At the r2SCAN+D3(BJ) level, MoW$_3$S$_7$Te [Cm] shows a m$_e$* of 0.59 m_0.

At the PBE level, TiZrSiGe [P2$_1$/m] (remark: doubtful: it includes the strain energy of another functional's geometry) shows a heat of formation of -0.74 eV/atom.

According to PBEsol, substitutional zinc on the palladium site (ZnPd) in Sn$_2$CuPdAg$_4$ [Pm] (1 in 4) (remark: doubtful) has an energy of substitution of 0.77 eV.

At the LDA level, the (110) surface of RuGe [Pm-3m] (4.2 Å film) (remark: doubtful) shows a work function Φ of 4.99 eV.

At the rev-vdW-DF2 level, a freestanding sheet of BN (boron nitride) [Fmm2] (2 layers) shows an E$_{vac}$ − E$_{VBM}$ of 5.92 eV.

According to vdW-DF-cx, the (110) delta′-dititanium nitride surface (5.9 Å film) has a DOS near E$_F$ (about ±0.2 eV) of 1.032 states/eV per atom.

According to SevenNet-0+D3(BJ) (machine-learned potential), Cd2GeSiO6 [R3] has a Voigt–Reuss–Hill shear modulus of 50.89 GPa, a Hill-averaged Young's modulus of 138.4 GPa, an elastic stiffness constant C$_{11}$ of 297.8 GPa, an elastic stiffness constant C$_{12}$ of 143.0 GPa, an elastic stiffness constant C$_{13}$ of 98.35 GPa and an elastic stiffness constant C$_{33}$ of 230.5 GPa.

According to RPBE, a (10$\bar{1}$0)-oriented film of BiRh (about 7 Å thick, with Sn for the outermost Bi) has a work function Φ of 3.89 eV.

According to LDA, a neutral scandium antisite on the indium site (ScIn) in Al$_2$InScN$_4$ [I$\bar{4}$] (32-atom cell) has a computed largest spacing between adjacent energy levels near the Fermi level of 2.754 eV and a computed energy separation between the highest filled and lowest empty states of 2.754 eV.

At the r²SCAN level, a (10$\bar{1}$0) slab of CoAl (cobalt aluminide) [R$\bar{3}$m] (4.6 Å film) shows a DOS near E$_F$ (about ±0.2 eV) of 0.412 states/eV per atom, a near-E$_F$ spin polarization of 5.30 % and a maximum local spin moment of 1.711 Bohr magnetons.

According to r2SCAN+rVV10, Al2Ga2Te2SeS [P3m1] has a m$_e$* of 0.38 m_0.

According to PBE, Au$_4$Ti [I4/m] (remark: doubtful) has a DOS near E$_F$ (about ±0.4 eV) of 0.477 states/eV per atom.

According to PBE, TaNbN2 [Amm2] (remark: without LO-TO splitting) has a maximum zone-center phonon frequency (no LO-TO splitting) of 576 cm-1.

According to r²SCAN, a neutral missing indium atom (VIn) (site 2 of 2) in AlIn$_2$Sc$_3$N$_6$ [P4mm] (48-atom cell, from the pure elements) has a ΔE$_f$ of 4.83 eV.

At the BLYP level, cuprite (copper(I) oxide) shows a computed largest spacing between adjacent energy levels near the Fermi level of 0.654 eV and a computed energy separation between the highest filled and lowest empty states of 0.654 eV. As measured, it has a band gap of 2.1 eV (298 K).

According to PBEsol, bcc barium has a ν$_H$ of 0.227. In the lab, Ba (Im-3m) shows a Poisson's ratio of 0.28 (bcc).

According to LDA, AgSbTe2 [R-3m] has a DOS near E$_F$ (about ±0.4 eV) of 0.258 states/eV per atom.

At the PBE+D3(BJ) level, TaNbWSe6 [Cm] (remark: doubtful: the average over energy may be far from the value at the Fermi level itself, and can even change the other way) shows a DOS near E$_F$ (about ±0.4 eV) of 0.398 states/eV per atom.

At the PET-MAD-S 1.6 (machine-learned potential) level, ordered TiSe$_{0.5}$S$_{0.5}$ [Imm2] shows a heat of formation of -1.47 eV/atom.

At the PBEsol level, ordered Mg$_{0.25}$Zn$_{0.75}$F$_2$ [Immm] shows a m$_e$* of 0.46 m_0.

According to PBEsol, the (111) surface of L12 Ni3Mn [Pm-3m] (4.0 Å film) has a magnetic moment of 1.38 Bohr magnetons per atom.

According to PBEsol, tetragonal PbTiO3 [P4mm] has a unit cell dimension a of 3.861 Å. In experiments on PbTiO3 (P4mm), a = 3.902, c = 4.147 Å (tetragonal).

At the PBEsol level, Cs3RbSe6 [Cm] shows a mean Rb–neighbor distance (7 nearest neighbors) of 3.560 Å and a mean Cs–neighbor distance (7 nearest neighbors) of 3.610 Å.

At the optB88-vdW level, NbTaC [P3m1] (remark: doubtful) shows an average v$_F$ of 3.161 10⁵ m/s.

According to PBEsol, the (010) Sn$_2$CuAu surface [Imm2] (15.7 Å film) has a work function Φ of 4.53 eV.

At the PBEsol level, Al$_2$In$_3$P$_2$As$_3$ [Cm] shows a m$_e$* of 0.06 m_0.

At the r²SCAN level, Fe$_4$MgLiO$_8$ [F$\bar{4}$3m] (remark: not the ground state; doubtful: it includes the strain energy of another functional's geometry) shows a heat of formation of -1.82 eV/atom.

At the PET-OMAD-S (machine-learned potential) level, a neutral native carbon interstitial (C$_{i}$) in orthorhombic ditungsten carbide (24-atom cell, W-rich) shows a ΔE$_f$ of 1.51 eV.

According to PBEsol, BaSrZrNbO6 [F-43m] (remark: doubtful) has a DOS near E$_F$ (about ±0.4 eV) of 0.193 states/eV per atom.

At the PET-OMat-S (machine-learned potential) level, substitutional phosphorus on the nitrogen site (PN) (site 6 of 6) in ordered In$_{0.5}$Ga$_{0.5}$N [Cm] (1 in 18) shows an energy of substitution of 1.25 eV.

At the HSE06@PBE level, a neutral Se vacancy (next to 3 Cd and 1 Zn) in Cd3Zn3S4Se2 [P3m1] (36-atom cell) shows a computed largest spacing between adjacent energy levels near the Fermi level of 1.822 eV and a computed energy separation between the highest filled and lowest empty states of 1.822 eV.

According to PBEsol, the (110) Ti$_2$ZrN$_2$O surface [I4mm] (10.9 Å film) has an E$_{surf}$ of 1.20 J m⁻².